DFT results

r²SCAN+rVV10 gives CrO2Cl2 adsorbate on a hydroxylated α-Al2O3(0001) surface with a bridging OH coverage of 15.3 per nm² (undissociated, 0.73 molecules/nm²) (remark: the gap nearly closes, so it's sensitive to the cell and method) a length of the shortest O-H···O H-bond, measured from the surface H atom to the acceptor of 2.06 Å, a largest Cr-O bond length change, adsorbed minus free molecule of 0.009 Å and a largest Cr-Cl bond length change, adsorbed minus free molecule of 0.008 Å. r²SCAN+rVV10 gives pyridine adsorbed on Si(100)-(2×1), with one NH2 and one H on each dimer, and every NH2 on the same side of the row (undissociated, 0.85 molecules/nm²) a length of the shortest N-H···N H-bond, measured from the surface H atom to the acceptor of 2.01 Å. r²SCAN+rVV10 gives MeOH adsorbed on β-Si3N4(0001) with 6.0 NH2 and 6.0 NH per nm² (undissociated, 0.67 molecules/nm²) a min. d(H···N), H-bond with the adsorbed molecule's O-H as the donor of 1.84 Å, a largest O-H bond length change, adsorbed minus free molecule of 0.028 Å, a largest C-O bond length change, adsorbed minus free molecule of -0.006 Å and a largest C-H bond length change, adsorbed minus free molecule of 0.002 Å. r²SCAN+rVV10 predicts that iPrOH adsorbed on TiN(111), with a full layer of O in the places of the next N, and H on one O in three (coverage 1.08 per nm², intact) (remark: an idealized termination) has a length of the shortest O-H···O H-bond, measured from the surface H atom to the acceptor of 1.63 Å, a largest O-H bond length change, adsorbed minus free molecule of 0.015 Å and a largest C-O bond length change, adsorbed minus free molecule of 0.011 Å. r²SCAN+rVV10 gives N,N'-dimethylacetamidine adsorbed on α-cristobalite SiO2(101) with 4.9 single silanols per nm² (undissociated, 0.61 molecules/nm²) (remark: at best metastable, as a reacted form is lower in r2SCAN+rVV10) a shortest O-H···N hydrogen bond length, from surface H to acceptor N of 1.43 Å and a largest C-N bond length change, adsorbed minus free molecule of -0.027 Å. r²SCAN+rVV10 gives HF/Si0.5Ge0.5(100) with OH bonded to the dimer Si and H bonded to the dimer Ge, alternating from side to side along the row (undissociated, 0.82 molecules/nm²) (remark: one random arrangement of the alloy) a min. d(H···O), H-bond with the adsorbed molecule's F-H as the donor of 1.56 Å and a largest F-H bond length change, adsorbed minus free molecule of 0.044 Å. r²SCAN+rVV10 predicts that SF4 adsorbed on hydroxylated anatase TiO2(001) with 4.7 × 10¹⁴ terminal OH per cm² (undissociated, 0.78 molecules/nm²) (remark: the real surface's reconstruction is left out; at best metastable, as a reacted form is lower in r2SCAN+rVV10) has a shortest O-H···F hydrogen bond length, from surface H to acceptor F of 1.96 Å and a largest S-F bond length change, adsorbed minus free molecule of 0.063 Å. r²SCAN+rVV10 predicts that pyridine adsorbed on hydroxylated wurtzite ZnO(10-10), with 3.0 terminal OH, 3.0 bridging OH and 3.0 H2O per nm² (coverage 0.75 per nm², intact) has a shortest O-H···N hydrogen bond length, from surface H to acceptor N of 1.94 Å. r²SCAN+rVV10 predicts that H2S adsorbed on an amorphous Si2N2O surface terminated with 1.7 NH2, 3.4 OH and 3.4 NH groups per nm² (undissociated, 0.85 molecules/nm²) (remark: one small patch, and a learned potential made the glass; the surface is metastable, as it has a lower form) has a min. d(H···N), H-bond with the adsorbed molecule's S-H as the donor of 2.22 Å and a largest S-H bond length change, adsorbed minus free molecule of 0.016 Å. r²SCAN+rVV10 predicts that MoF6 at the OH-terminated 4H-SiC(0001) surface, one OH per topmost Si (undissociated, 1.02 molecules/nm²) (remark: the gap nearly closes, so it's sensitive to the cell and method; an idealized termination) has a shortest O-H···F hydrogen bond length, from surface H to acceptor F of 2.16 Å and a largest Mo-F bond length change, adsorbed minus free molecule of 0.013 Å. r²SCAN+rVV10 gives HF adsorbed on fluorinated rutile GeO2(110), with 5.6 terminal F and 5.6 bridging F per nm² (coverage 0.93 per nm², intact) a d_min(H···F) of F-H···F hydrogen bonds, adsorbate H to acceptor of 1.87 Å and a largest F-H bond length change, adsorbed minus free molecule of 0.009 Å.